Simulation summary

Within HSE06 ΔSCF on r²SCAN+rVV10 geometries, a surface Zn atom (bonded to 3 O, and to N of the adsorbate; 1.5 Å below the adsorbate-free surface's top heavy atom) beside intact adsorbed Ti(NMe2)4 on bare amorphous InGaZnO4 (coverage 0.86 per nm²) (remark: its lab check passed, but had no case like this; one small patch, and a learned potential made the glass; at best metastable, as a reacted form is lower) is found to have a zinc 2p3/2 core-electron binding energy shift (ΔCEBE) from the same level in the substrate of -0.11 eV.